First-principles data

When GeSiO4 [Cmmm] (-3% biaxial strain in the (001) plane) is calculated with HSE06, the computed E_g is 5.77 eV.